Calculated properties

bixbyite In2O3 in Ia-3, vacancy of In, charge +2, spin 3/2, on the In site with 6 O at a mean 2.19 Å, about C2 symmetry, nucleus: In with 5 O at 2.10 to 2.19 Å, 4.57 Å from the atom with the most spin, mean of 2 alike by DD-PBE0 on HSE06 geometries (remark: a lower, rearranged state exists; the state is in doubt; the ground state is unsure; the isotropic part lacks core polarization) => ¹¹⁵In isotropic hyperfine constant -9.67 MHz, ¹¹⁵In anisotropic HF coupling A_aniso (A∥ = A_iso + 2A_aniso) 0.28 MHz